Computed values

At the PET-OMat-S (machine-learned potential) level, rhombohedral ordered Cd₀.₂₅Zn₀.₇₅O (R3m) shows a volume per atom of 13 A^3/atom.

According to r²SCAN-L, trigonal barium gadolinium oxide (BaGd₂O₃) (P3̄m1) (remark: not the ground state) has a volume per atom of 16 A^3/atom.